compound & space group & method & volume [Å³/atom] \\
\hline
Al$_2$In$_3$N$_5$ & I$\bar{4}$m2, no. 119 & r2SCAN meta-GGA & 13.3 \\